Calculated properties

Within r²SCAN+rVV10 on r²SCAN geometries, a single interstitial Ir atom in a-MgAl₂O₄ (q = -1 e, Fermi level in mid-gap, arithmetic mean over the global-minimum sites of the cells) (remark: not checked against measurements; a learned potential made the glass) is found to have an incorporation energy with respect to bulk Ir of 5.00 eV and a solution energy relative to an isolated Ir atom of -2.57 eV.
A C atom (bonded to 1 C at 1.51 Å and 3 Si at 1.95 to 1.99 Å; 1.6 Å from the defect's centre; 2.4 Å into the 4H-SiC from the interface) at a Si vacancy (charge +2; 3.8 Å into the 4H-SiC from the interface) in a stack of SiO₂/4H-SiC(11-20) was studied in r²SCAN ΔSCF on HSE06 geometries (remark: atoms' shifts narrowly missed their lab check; one small model of the interface; atoms move off their sites), where its XPS binding-energy shift of C 1s from the same atom's defect-free value equals 1.67 eV.
Within optB88-vdW//rev-vdW-DF2, Ni(EtCp)2 adsorbed on Al/Ni-terminated NiAl(110) precovered with 2.4 (EtCp) per nm² (slab area 1.64 × 10⁻¹⁴ cm² per cell) (remark: the same calculation in rev-vdW-DF2 missed its lab check on clean surfaces; the search may have missed a lower arrangement of the layer) is found to have a ΔE_ads (negative for stable adsorption) of -1.21 eV and an adsorption energy relative to that on the clean surface (positive = destabilized) of -0.07 eV.
Within r²SCAN+rVV10, an Al₂Se₃ monolayer (α-In₂Se₃ prototype) (in a form that is polar, but stacked as AbBaC, on the polar form's lattice) (remark: not checked against measurements) is found to have a relative energy with respect to the polar structure of 0.20 meV per 5-atom cell.
SiH₃Cl* → SiH₂Cl* + H* on CsCl-type RuSi(110), Ru/Si termination, 3.1 PF₃ per nm² precoverage (slab area 0.97 × 10⁻¹⁴ cm² per cell) was studied in RPBE//rev-vdW-DF2 (remark: not checked against measurements; it may split as it lands), where its ΔEr (each adsorbed species calculated separately) equals -0.12 eV.
Within optB86b-vdW, a stack of two oppositely oriented MgCl₂ monolayers halfway between the AbC AcB and AbC BaC arrangements (stacking written from the bottom layer up, anion sites capitalized) (remark: not checked against measurements) is found to have an energy measured from that of the AbC AcB stacking sequence of 9.91 meV per unit cell and a spacing of the atomic planes bounding the van der Waals gap of 3.184 angstrom.
Within r²SCAN, La at the Σ5 (310)[001] symmetric tilt grain boundary in fcc Cu (one solute atom per 0.81 nm²) (remark: only its sign was checked against measurements) is found to have a Rice-Wang ΔW_sep per solute, most favorable free-surface site on either side of the fracture (< 0 embrittling) of -1.03 eV and a solute-induced change in work of separation, with the solute at its most stable site on either fracture surface of -0.20 J/m2.
Within HSE06, the (Au_Si + Liᵢ) complex in c-Si (charge 0, spin 1, about C3v symmetry, nucleus: Si with 4 Si at 2.33 to 2.36 Å, 3.8 Å from the atom with the most spin, mean of 3 alike) (remark: the ground state is unsure) is found to have a site spin magnetisation (Voronoi-cell integration) of 0.022 electrons, a net s-electron spin within the atom's projector augmented-wave sphere of 0.002 electrons and a p-projected spin magnetization within the atom's PAW sphere of 0.010 electrons.
Within HSE06 on r²SCAN geometries, zinc-doped Si₃Ge (P-4m2) containing 7.5×10²⁰ cm⁻³ of substitutional Zn_Ge (6.25% of that sublattice) (long-range-ordered alloy, regularly spaced neutral dopants, constrained to the pristine r2SCAN cell, no SO coupling) (remark: not checked against measurements) is found to have an energy of the conduction-band valley at fractional position 0.33 along the Γ→Z line relative to the conduction-band minimum, undoped host of 0.179 eV and a Δ(E_valley − E_CBM) on doping for the conduction valley at fraction 0.33 from Γ toward Z of -0.020 eV.
Within HSE06, a near-interfacial V_O center in the SiO₂ (amorphous)/β-Ga₂O₃(-201) stack (1.7 Å into the β-Ga2O3 from interface 1, total charge 0, reaction: the O vacancy + H2 → 2 H on its cations) (remark: one path at one site in one model; not checked against measurements) is found to have an initial-state energy, EIS, with the lone neutral site and H₂ in the gas phase as the energy zero of 1.38 eV, an energy at the top of the minimum-energy path relative to the unreacted neutral site and isolated H₂ of 2.25 eV and an EFS − E(site⁰) − E(H₂, gas) of 0.20 eV.
Within HSE06, fluorine substituting for oxygen in amorphous indium gallium zinc oxide (In:Ga:Zn = 1:3:2) (O site, original bond lengths Ga–O 1.84 Å, Zn–O 1.98 Å, Ga–O 2.01 Å, Zn–O 2.16 Å) (remark: a learned potential made the glass; not checked against measurements; one site in one model) is found to have a Fermi level, counted upwards from the conduction band minimum, at which the ion takes two electrons and parts into a neutral O vacancy and a distant ion (charge +1) of 0.07 eV.
An O atom (in C5H7O2; bonded to C, and to In of the surface; one of 2 alike) of reacted acetylacetone (enol) (split into C5H7O2 (on In) and H (on O)) on bixbyite-phase In₂O₃(111) after hydroxylation, with 3.4 OH/nm² in bridging positions (adsorbed at a surface density of 0.56 × 10¹⁴ per cm²) was studied in r²SCAN+rVV10 (remark: other products may be lower), where its O–C bond length equals 1.28 angstrom, its adsorbate–surface O–In bond length equals 2.24 angstrom and its height above the topmost non-hydrogen atom of the adsorbate-free surface equals 0.9 angstrom.